Computed values

## bare Mo(110) slab, Cl atom (bonded to 3 Mo of the surface) of reacted HCl (split into Cl (on Mo) and H (on Mo)), areal coverage of 0.89 per square nanometer
r2SCAN ΔSCF on r2SCAN+rVV10 geometries results
remark: not checked against measurements; other products may be lower
core-level Cl 2p3/2 binding-energy shift (relative to Cl bonded to H in gaseous HCl, after adding the adsorbate-free surface's work function): -3.38 eV
initial-state part of the Cl 2p3/2 shift (relative to Cl bonded to H in gaseous HCl, after adding the adsorbate-free surface's work function): 0.97 eV
final-state (screening) part of the Cl 2p3/2 shift (relative to Cl bonded to H in gaseous HCl, after adding the adsorbate-free surface's work function): -4.35 eV

## a-InGaZnO4 with OH coverage of 6.9 nm⁻², Cl atom (in ClMoO2; bonded to Mo; accepting an H bond from O) of the adsorbed product of the step O-H* + MoO2Cl2 → O-MoO2Cl* + HCl, areal coverage of 0.86 per square nanometer
PBEsol ΔSCF on r2SCAN+rVV10 geometries results
remark: not checked against measurements; one small patch, and a learned potential made the glass; the surface is metastable, as it has a lower form; the product may have lower forms
core-level Cl 2p3/2 binding-energy shift (relative to Cl bonded to Mo in gaseous MoO2Cl2): -2.28 eV

## pristine TiN (100) facet, Cl atom (bonded to Ti of the surface; one of 2 alike) of reacted Cl2 (split into 2 × Cl (on Ti)), areal coverage of 0.86 per square nanometer
RPBE ΔSCF on r2SCAN+rVV10 geometries results
remark: not checked against measurements; other products may be lower
core-level Cl 2p3/2 binding-energy shift (relative to Cl bonded to Cl in gaseous Cl2, after adding the adsorbate-free surface's work function): -7.22 eV

## amorphous SiO2 with 4.1 OH per nm², Cl atom (bonded to B; accepting an H bond from O; one of 3 alike) of intact adsorbed BCl3, coverage 0.69 per nm²
r2SCAN ΔSCF on r2SCAN+rVV10 geometries results
remark: not checked against measurements; one small patch, and a learned potential made the glass; the surface is metastable, as it has a lower form
core-level Cl 2p3/2 binding-energy shift (relative to Cl bonded to B in gaseous BCl3): -1.74 eV
initial-state part of the Cl 2p3/2 shift (relative to Cl bonded to B in gaseous BCl3): -1.01 eV
final-state (screening) part of the Cl 2p3/2 shift (relative to Cl bonded to B in gaseous BCl3): -0.73 eV

## bare Ru(0001) slab, Cl atom (in Cl3Ti; bonded to Ti, and to 2 Ru of the surface) of the adsorbed product of the step TiCl4 → TiCl3* + Cl*, areal coverage of 0.99 per square nanometer
r2SCAN ΔSCF on r2SCAN+rVV10 geometries results
remark: not checked against measurements; the product may have lower forms
core-level Cl 2p3/2 binding-energy shift (relative to Cl bonded to Ti in gaseous TiCl4, after adding the adsorbate-free surface's work function): -1.84 eV
initial-state part of the Cl 2p3/2 shift (relative to Cl bonded to Ti in gaseous TiCl4, after adding the adsorbate-free surface's work function): 0.77 eV
final-state (screening) part of the Cl 2p3/2 shift (relative to Cl bonded to Ti in gaseous TiCl4, after adding the adsorbate-free surface's work function): -2.61 eV

## Ir(111) surface with a 1/4 ML (2×2) oxygen overlayer in fcc hollow sites, Cl atom (bonded to Ta; Cl-Ta 2.28 Å; one of 2 alike) of intact adsorbed TaCl5, areal coverage of 0.98 per square nanometer
RPBE ΔSCF on r2SCAN+rVV10 geometries results
remark: not checked against measurements; at best metastable, as a reacted form is lower; a bond of the surface opens
core-level Cl 2p3/2 binding-energy shift (relative to Cl bonded to Ta in gaseous TaCl5, 2.32 Å from its heavy neighbour, after adding the adsorbate-free surface's work function): -1.71 eV

## bare (0001) face of beta-Si3N4, Cl atom (bonded to Si of the surface) of reacted SiH2Cl2 (split into ClH2Si (on N and Si) and Cl (on Si)), areal coverage of 0.67 per square nanometer
PBEsol ΔSCF on r2SCAN+rVV10 geometries results
remark: not checked against measurements; the surface is metastable, as it has a lower form; other products may be lower
core-level Cl 2p3/2 binding-energy shift (relative to Cl bonded to Si in gaseous SiH2Cl2): -1.29 eV

## bare W(110), Cl atom (bonded to Si, and to W of the surface) of intact adsorbed SiMe3Cl, coverage 0.88 per nm²
PBEsol ΔSCF on r2SCAN+rVV10 geometries results
remark: not checked against measurements; at best metastable, as a reacted form is lower
core-level Cl 2p3/2 binding-energy shift (relative to Cl bonded to Si in gaseous SiMe3Cl, after adding the adsorbate-free surface's work function): -0.51 eV

## bare (010) surface of NiSi (space group Pnma, b < a and b < c), Cl atom (bonded to Mo, and to Si of the surface; one of 2 alike) of intact adsorbed MoCl5, areal coverage of 0.89 per square nanometer
RPBE ΔSCF on r2SCAN+rVV10 geometries results
remark: not checked against measurements; the thin slab distorts; the surface is metastable, as it has a lower form; partly dissociated, with a bond stretched by over 18%; at best metastable, as a reacted form is lower
core-level Cl 2p3/2 binding-energy shift (relative to Cl bonded to H in gaseous HCl, after adding the adsorbate-free surface's work function): -3.82 eV

## pristine AlN (10-10) facet, Cl atom (bonded to Al of the surface) of reacted BCl3 (split into BCl2 (on Al and N) and Cl (on Al)), areal coverage of 1.08 per square nanometer
HSE06 ΔSCF on r2SCAN+rVV10 geometries results
remark: not checked against measurements; other products may be lower
core-level Cl 2p3/2 binding-energy shift (relative to Cl bonded to B in gaseous BCl3): -4.01 eV

## clean (001) face of TiSi2 in the C54 structure, Cl atom (bonded to Hf, and to Ti of the surface; one of 3 alike) of intact adsorbed HfCl4, areal coverage of 0.64 per square nanometer
r2SCAN ΔSCF on r2SCAN+rVV10 geometries results
remark: not checked against measurements; the thin slab distorts; the surface is metastable, as it has a lower form; partly dissociated, with a bond stretched by over 18%
core-level Cl 2p3/2 binding-energy shift (relative to Cl bonded to Hf in gaseous HfCl4, after adding the adsorbate-free surface's work function): -3.28 eV
initial-state part of the Cl 2p3/2 shift (relative to Cl bonded to Hf in gaseous HfCl4, after adding the adsorbate-free surface's work function): -0.89 eV
final-state (screening) part of the Cl 2p3/2 shift (relative to Cl bonded to Hf in gaseous HfCl4, after adding the adsorbate-free surface's work function): -2.39 eV

## pristine RuAl (110) facet, Cl atom (bonded to Al, and to Ru of the surface) of intact adsorbed AlMe2Cl, areal coverage of 1.00 per square nanometer
r2SCAN ΔSCF on r2SCAN+rVV10 geometries results
remark: not checked against measurements; at best metastable, as a reacted form is lower
core-level Cl 2p3/2 binding-energy shift (relative to Cl bonded to Al in gaseous AlMe2Cl, after adding the adsorbate-free surface's work function): -1.88 eV
initial-state part of the Cl 2p3/2 shift (relative to Cl bonded to Al in gaseous AlMe2Cl, after adding the adsorbate-free surface's work function): 0.94 eV
final-state (screening) part of the Cl 2p3/2 shift (relative to Cl bonded to Al in gaseous AlMe2Cl, after adding the adsorbate-free surface's work function): -2.82 eV